Simulation summary

We ran PET-OMat-S (machine-learned potential) on InCuHfS3 [P21/m] and found that its VRH shear modulus G is 20.28 GPa, its Young's modulus (Voigt–Reuss–Hill average) is 51.70 GPa, its maximum zone-centre vibrational frequency of the computational cell is 321.4 1/cm, its Poisson's ratio from the Hill-averaged bulk and shear moduli is 0.275, its longitudinal acoustic velocity (polycrystalline average) is 3.405 km s⁻¹ and its aggregate shear-wave velocity VS is 1.898 km s⁻¹.
We ran MACE-MPA-0 (machine-learned potential) on Y2TeS [R3m] and found that its VRH shear modulus G is 47.32 GPa, its Young's modulus (Voigt–Reuss–Hill average) is 117.6 GPa, its elastic modulus C11 is 129.6 GPa, its elastic modulus C12 is 41.49 GPa, its elastic modulus C13 is 52.14 GPa and its elastic modulus C33 is 134.5 GPa.
We ran PET-OMat-S (machine-learned potential) on MgMnIn4S8 [R3m] and found that its VRH shear modulus G is 22.38 GPa, its Young's modulus (Voigt–Reuss–Hill average) is 60.03 GPa, its elastic modulus C11 is 106.9 GPa, its elastic modulus C12 is 48.60 GPa, its elastic modulus C13 is 39.44 GPa and its elastic modulus C33 is 100.4 GPa.
When CaNb2Ru3 [P4/mmm] is calculated with SevenNet-l3i5 (machine-learned potential), the VRH shear modulus G is 42.45 GPa, the Young's modulus (Voigt–Reuss–Hill average) is 113.9 GPa, the elastic modulus C11 is 206.9 GPa, the elastic modulus C12 is 97.14 GPa, the elastic modulus C13 is 87.69 GPa and the elastic modulus C33 is 142.3 GPa.
We ran PET-MAD-S 1.6 (machine-learned potential) on SrPd2GaSi [P4/nmm] and found that its VRH shear modulus G is 30.62 GPa, its Young's modulus (Voigt–Reuss–Hill average) is 82.88 GPa, its elastic modulus C11 is 137.9 GPa, its elastic modulus C12 is 57.05 GPa, its elastic modulus C13 is 81.19 GPa and its elastic modulus C33 is 135.7 GPa.
We ran PET-OMAD-S (machine-learned potential) on Ta4W5 [P-3m1] and found that its VRH shear modulus G is 77.02 GPa, its Young's modulus (Voigt–Reuss–Hill average) is 208.5 GPa, its elastic modulus C11 is 339.9 GPa, its elastic modulus C12 is 187.9 GPa, its elastic modulus C13 is 185.5 GPa and its elastic modulus C33 is 339.7 GPa.
When TiNiCo2Al10 [I4/mmm] is calculated with MACE-MPA-0 (machine-learned potential), the VRH shear modulus G is 55.66 GPa, the Young's modulus (Voigt–Reuss–Hill average) is 143.6 GPa, the maximum zone-centre vibrational frequency of the computational cell is 365.2 1/cm, the Poisson's ratio from the Hill-averaged bulk and shear moduli is 0.290, the longitudinal acoustic velocity (polycrystalline average) is 6.917 km s⁻¹ and the aggregate shear-wave velocity VS is 3.761 km s⁻¹.
We ran r2SCAN on tetragonal scheelite bismuth vanadate and found that its VRH shear modulus G is 47.22 GPa, its Young's modulus (Voigt–Reuss–Hill average) is 127.4 GPa, its elastic modulus C11 is 208.4 GPa, its elastic modulus C12 is 133.2 GPa, its elastic modulus C13 is 101.6 GPa and its elastic modulus C33 is 185.8 GPa.
We ran PET-OMat-S (machine-learned potential) on YSc2Ni3 [P4/mmm] and found that its VRH shear modulus G is 36.31 GPa, its Young's modulus (Voigt–Reuss–Hill average) is 96.79 GPa, its elastic modulus C11 is 141.7 GPa, its elastic modulus C12 is 72.43 GPa, its elastic modulus C13 is 72.29 GPa and its elastic modulus C33 is 151.1 GPa.
When Al3InSe10 [P1] is calculated with PET-MAD-S 1.6+D3(BJ) (machine-learned potential), the VRH shear modulus G is 11.12 GPa, the Young's modulus (Voigt–Reuss–Hill average) is 28.06 GPa, the maximum zone-centre vibrational frequency of the computational cell is 452.4 1/cm, the energy relative to the composition-weighted average of In2Se5 and Al2Se5 in their Cc forms is 8.610 meV per atom and the Poisson's ratio from the Hill-averaged bulk and shear moduli is 0.262.
We ran SevenNet-0 (machine-learned potential) on CrCo4 [I4/m] and found that its VRH shear modulus G is 49.76 GPa, its Young's modulus (Voigt–Reuss–Hill average) is 133.5 GPa, its elastic modulus C11 is 198.5 GPa, its elastic modulus C12 is 115.2 GPa, its elastic modulus C13 is 122.5 GPa and its elastic modulus C33 is 155.8 GPa.
When SrPt2In2 [P2_1/m] is calculated with SevenNet-l3i5 (machine-learned potential), the VRH shear modulus G is 10.53 GPa, the Young's modulus (Voigt–Reuss–Hill average) is 30.11 GPa and the Poisson's ratio from the Hill-averaged bulk and shear moduli is 0.430.